According to r²SCAN, a Zn atom (with a share of the trapped electrons; neighbours O at 1.87 and 2.07 Å; H at 2.20 Å; nearest metal Ga at 2.32 Å; 1.87 Å from the defect) at an O vacancy holding one H (charge -1; as H on metal; the missing O was bonded to 1 Ga and 2 Zn; nearest metals Zn at 1.9 Å, Ga at 2.0 Å, Zn at 2.1 Å, Ga at 2.6 Å and Zn at 2.9 Å) in InGaZnO4 with an amorphous structure (remark: a learned potential made the glass; metals trap two of the electrons, and in HSE06 such forms are almost never as stable as charge +1; includes a lasting rearrangement of the glass) has an increase in s-electron count within the atomic sphere relative to the same atom without the defect of 0.12.